* V3GeN (Cmcm): DFT (r2SCAN) E$_f$ -0.80 eV atom⁻¹
* Gd3ScO6 (Ia-3): hybrid DFT (HSE06) calculated energy band gap 4.91 eV
* V$_2$CoF$_9$(01-11) slab (P-3m1): DFT (r2SCAN) surface energy per unit area 0.34 J/m2
* Cu$_2$MgP$_2$O$_8$ (P-1): r²SCAN+U rigidity modulus 50 GPa, E 130 GPa